arsenic(III) selenide (As₂Se₃) in R-3m, rhombohedral / r²SCAN+SOC (remark: The undoped crystal's own electrons and holes change the coefficient by 10 μV/K or more up to 10¹⁸ per cm³ at 600 K and up to 10¹⁹ at 900 K, and the second set's often at heavier doping and lower temperature too. Those values, of which some even have their sign reversed, hang on the gap, and on giving electrons and holes the same relaxation time. r2SCAN usually makes a gap too narrow. HSE06 gives these bands a gap of 0.74 eV) / intrinsic thermopower at 300 K with a scattering rate proportional to the density of states -820 μV K⁻¹ / intrinsic thermopower at 600 K with a scattering rate proportional to the density of states -397 μV K⁻¹ / intrinsic thermopower at 900 K with a scattering rate proportional to the density of states -258 μV K⁻¹
BiCu₂InSe₄ in I-42m, tetragonal / r²SCAN+rVV10 and r²SCAN / strongest IR peak position 149 cm⁻¹ / infrared intensity IIR of the strongest IR-active phonon 376 km/mol / IR intensity summed over all modes 1076 km/mol / highest LO frequency of the IR-active modes 213 cm⁻¹
chromium(III) carbodiimide (Cr₂(CN₂)₃) in R-3c, rhombohedral / r2SCAN / average linear CTE at 1300 K 6.5 ppm/K
Mg2ZnTeO6 in R3, at 600 K / r2SCAN / 3rd-order/2nd-order force ratio in percent for thermal displacements with classical statistics 19 / four-phonon scattering as a percentage of all scattering of heat-carrying phonons 17 / percentage contribution of tunneling to thermal conductivity 14
Cu3PSe2S2 in Pmn21 / HSE06+SOC / undoped electrical conductivity over relaxation time along the a axis at 900 K 0.0012 ×10¹⁸ per Ω m s / b-axis electrical conductivity per relaxation time σ/τ of the undoped material at 900 K 0.00018 ×10¹⁸ per Ω m s / relaxation-time-normalized electrical conductivity of the undoped crystal parallel to the c axis at 900 K 0.00057 ×10¹⁸ per Ω m s
Y₃Au₃Sb₄ in I-43d, cubic, for T = 300 K / r2SCAN / frequency ω at which the normalized cumulative κL of 100 nm grains reaches 50% 32 cm⁻¹ / frequency ω at which the normalized cumulative κL of 100 nm grains reaches 90% 99 cm⁻¹
Co₄SnSb₁₂ in Im-3, cubic / r2SCAN / slope of ω(P) for the highest-energy phonon 5.3 cm-1/GPa / mode gamma of the highest-energy phonon 1.93 / smallest Gruneisen parameter of phonon modes at 50 cm-1 and above 0.5 / bulk modulus (K) 91 GPa
AgCdGaTe₃ in Cm, monoclinic / r2SCAN / one-dimensional root-mean-square displacement of gallium at 0 K 4.8 pm / one-dimensional root-mean-square displacement of gallium at 300 K 13.2 pm / one-dimensional root-mean-square displacement of silver at 0 K 5.4 pm / one-dimensional root-mean-square displacement of silver at 300 K 18.3 pm / one-dimensional root-mean-square displacement of cadmium at 0 K 5.0 pm / one-dimensional root-mean-square displacement of cadmium at 300 K 16.3 pm